First-principles data

When the reaction O-[C4H12NSi]* + WF6 → O-WF5* + [C4H12NSi]F at a full inhibitor layer of bis(dimethylamino)dimethylsilane (bound by SiMe2(NMe2)2 + H* → SiC4H12N* + C2H7N; 2.1 per nm²) on amorphous SiO2 with 4.1 OH per nm² (1.45 nm² cell) is calculated with r²SCAN+rVV10 (remark: not checked against measurements; one patch of a glass that a learned potential made; the slab has a lower form), the TS energy relative to separated reactants is 1.08 eV, the transition-state energy relative to the adsorbed state is 1.52 eV, the energy change of reaction from isolated reactants to adsorbed products is -0.27 eV and the net reaction energy with reactants and products at infinite separation is -0.35 eV.